Calculated properties

Within DFT (PBEsol), Zr8Se3S (Imm2) is found to have a mixing enthalpy with respect to P63/mmc Zr₂S and P63/mmc Zr₂Se of 6.528 meV/atom.
Zr₈SeS₃ (Imm2) was studied in DFT (PBEsol), where its mixing enthalpy with respect to P63/mmc Zr₂S and P63/mmc Zr₂Se equals 6.723 meV/atom.